Relaxed structures from a DFT study of the recoil ejection of Al from the surface of AlN(10-10), with one OH on each top Al and one H on each top N

They can include metastable forms, forms that only their symmetry keeps from distorting, and reference structures, such as a clean host or a free molecule. Many lattices were held, and may come from another functional. Learned potentials proposed many of the starting structures, and made any amorphous part.

A slab (48 Al, 24 H, 48 N and 12 O atoms), relaxed in r2SCAN with the first 66 atoms held:
132
Lattice="10.556 0 0 -4.6853 8.7729 0 0 0 27.3" pbc="T T F"
H 3.759 1.331 2
H 6.495 2.793 2.001
H -1.322 4.256 2
H 1.415 5.717 2.001
H 4.154 7.18 2
H -3.665 8.642 2.001
O 1.744 0.235 2.521
O 4.482 1.697 2.521
O 7.219 3.159 2.521
O -0.599 4.622 2.521
O 2.139 6.083 2.521
O 4.877 7.546 2.521
H 8.129 1.276 3.295
H 0.311 2.738 3.295
H 3.048 4.2 3.295
H 5.787 5.662 3.295
H -2.032 7.125 3.295
H 0.706 8.587 3.295
Al 1.382 0.71 4.15
N 8.305 0.917 4.241
Al 4.12 2.172 4.15
N 0.487 2.38 4.241
Al 6.857 3.634 4.15
N 3.225 3.842 4.241
Al -0.961 5.096 4.15
N 5.963 5.304 4.241
Al 1.777 6.558 4.15
N -1.856 6.766 4.241
Al 4.515 8.021 4.15
N 0.882 8.228 4.241
Al 6.636 0.75 5.088
N 3.014 0.944 5.072
Al -1.182 2.212 5.088
N 5.751 2.406 5.072
Al 1.556 3.675 5.088
N 8.489 3.868 5.072
Al 4.293 5.137 5.088
N 0.671 5.33 5.072
Al -3.525 6.599 5.088
N 3.409 6.792 5.072
Al -0.787 8.061 5.088
N -4.409 8.254 5.072
Al 0 -0.001 6.861
N 6.924 0.212 6.869
Al 2.738 1.462 6.861
N -0.894 1.675 6.868
Al 5.475 2.924 6.861
N 1.844 3.137 6.868
Al -2.343 4.386 6.861
N 4.582 4.599 6.869
Al 0.395 5.848 6.861
N -3.237 6.061 6.869
Al 3.133 7.31 6.861
N -0.499 7.523 6.869
Al 5.278 0.001 7.768
N 1.645 0.212 7.762
Al 8.015 1.463 7.768
N 4.383 1.675 7.762
Al 0.197 2.925 7.768
N 7.121 3.137 7.762
Al 2.935 4.387 7.768
N -0.697 4.599 7.762
Al 5.673 5.849 7.768
N 2.041 6.061 7.762
Al -2.145 7.311 7.768
N 4.778 7.523 7.762
Al 1.368 0.731 9.552
N 8.292 0.943 9.558
Al 4.106 2.194 9.552
N 0.475 2.406 9.558
Al 6.843 3.656 9.552
N 3.212 3.868 9.558
Al -0.974 5.118 9.552
N 5.95 5.33 9.558
Al 1.763 6.58 9.552
N -1.868 6.792 9.558
Al 4.501 8.042 9.552
N 0.87 8.254 9.558
Al 6.646 0.731 10.459
N 3.014 0.943 10.452
Al -1.171 2.193 10.459
N 5.752 2.405 10.452
Al 1.567 3.655 10.459
N -2.066 3.867 10.452
Al 4.304 5.118 10.459
N 0.672 5.329 10.452
Al -3.514 6.579 10.459
N 3.409 6.792 10.452
Al -0.776 8.042 10.459
N -4.409 8.254 10.452
Al -0.011 0.02 12.232
N 6.923 0.213 12.247
Al 2.727 1.482 12.232
N -0.895 1.675 12.247
Al 5.465 2.944 12.232
N 1.843 3.137 12.247
Al -2.354 4.406 12.232
N 4.58 4.599 12.247
Al 0.384 5.869 12.231
N -3.238 6.062 12.247
Al 3.122 7.331 12.231
N -0.5 7.524 12.247
N 1.66 0.187 13.078
N 4.397 1.649 13.079
N 7.135 3.111 13.078
N -0.683 4.573 13.078
N 2.055 6.036 13.077
N 4.792 7.498 13.077
Al 8.024 1.439 13.168
Al 0.206 2.902 13.168
Al 2.944 4.364 13.168
Al 5.681 5.826 13.168
Al -2.137 7.288 13.168
Al 0.601 8.75 13.168
H 1.459 0.533 14.027
H 4.197 1.997 14.027
H 6.935 3.459 14.027
H -0.882 4.92 14.027
H 1.854 6.383 14.026
H 4.592 7.845 14.026
O 8.219 0.877 14.797
O 0.4 2.341 14.798
O 3.135 3.802 14.797
O 5.873 5.266 14.798
O -1.941 6.727 14.798
O 0.794 8.186 14.797
H 8.927 1.275 15.321
H 1.109 2.739 15.321
H 3.84 4.203 15.324
H 6.58 5.664 15.322
H -1.23 7.125 15.319
H 1.501 8.582 15.324
